Calculated properties

formula  space group  system  functional  remark  result
Zr-Au compound Zr3Au  P4/mmm, tetragonal  gold-site lithium, 1 of 8 replaced  BEEF-vdW  -  density of states within about 0.4 eV of the Fermi energy 0.889 states/eV per atom
karrooite (MgTi2O5)  -  titanium-site cobalt, 1 of 12 replaced  LDA  doubtful: it includes the strain energy of another functional's geometry  energy of substitution 8.48 eV
Sc-Zr-Zn compound ScZrZn3  -  (010)-oriented film, thickness t ≈ 13 Å (ordered-cell indices), Lu substitution at the outermost Sc sites  HSE06  -  density of states within about 0.2 eV of the Fermi energy 0.464 states/eV per atom
BeAg2SiSe4  I-4, tetragonal  -  HSE06  -  E_f -0.52 eV/atom